| Crystal | Space group | System | Functional | Result |
|---|---|---|---|---|
| Hf8C5N3(0001) | R-3m, #166 | terminated by half a plane of Hf, with 4 C beneath and, on the other side, terminated by half a plane of Hf, with CN3 beneath | DFT (r2SCAN) | mean surface excess energy per unit area 3.86 J/m2; mean direction-averaged surface stress (tensile positive) -0.2 N/m |
| Y6WO12 | R-3 | (0001) surface, ending in 3 O over 3 O and 3 Y | DFT (r2SCAN) | computed surface gap 3.30 eV |
| L12 Mn3Ir | Pm-3m | (110) surface, ending in 2 Mn over MnIr | DFT (r2SCAN) | work function φ 3.8 eV |
| Ca3Mn2O6 | I4/mmm | (001) surface, ending in Mn over 2 O, from the bulk band edges | r2SCAN+U | ionisation energy 4.2 eV |